Ga2NCl in P-6m2; rev-vdW-DF2 (remark: doubtful: the gap is so narrow that the bands may be inverted); hole mass (harmonic mean over directions): 1.542 m_e